According to r2SCAN, AuSc₄Se₂S in P2/m has a Vzz(S) of 1.09 ×10²¹ V/m², an asymmetry parameter η of the S EFG tensor of 0.88, a size of the S NMR quadrupolar coupling CQ of 1.82 MHz and a position of the highest-frequency peak in the sulfur NQR spectrum of 1.02 MHz.
At the r2SCAN level, Ho₄RhCd in F-43m shows a Vzz(Rh) of 11.6 ×10²¹ V/m², an asymmetry parameter η of the Rh EFG tensor of 0.00, a Vzz(Cd) of 1.67 ×10²¹ V/m² and an asymmetry parameter η of the Cd EFG tensor of 0.00.
At the r2SCAN level, Sc₆SiP₂S₃ in C2/m shows an Im ε_inter at ħω = 0.5 eV of 3.9, an Im ε_inter at ħω = 0.75 eV of 3.2, an Im ε_inter at ħω = 1 eV of 4.2, an Im ε_inter at ħω = 1.25 eV of 5.8, an Im ε_inter at ħω = 1.5 eV of 6.8 and an Im ε_inter at ħω = 2 eV of 9.4.
At the HSE06 level, Sm2TbIn3Te6 in C2/m (remark: 4f levels left out) shows a calculated smallest direct band-gap energy Eg,dir of 1.03 eV.
According to HSE06, Rb2Ag2PuSe4 in C2/m has a calculated energy band gap of 0.7 eV.
According to r2SCAN, Li₃PrP₂ in P-3m1 has an ab-plane effective electron mass of 0.27 m0 and an effective electron mass in the c direction of 0.42 m0.
At the r2SCAN+rVV10 level, Cs₂HgGeCl₆ in Fm-3m shows a position of the highest-frequency peak in the chlorine NQR spectrum of 14.9 MHz.
At the r2SCAN+rVV10 level, RbYZnCl₆ in P-31c shows a Vzz(Rb) of -2.33 ×10²¹ V/m², an asymmetry parameter η of the Rb EFG tensor of 0.00, a size of the Rb NMR quadrupolar coupling CQ of 7.53 MHz, a position of the highest-frequency peak in the rubidium NQR spectrum of 3.76 MHz, a Vzz(Y) of 1.58 ×10²¹ V/m² and an asymmetry parameter η of the Y EFG tensor of 0.00.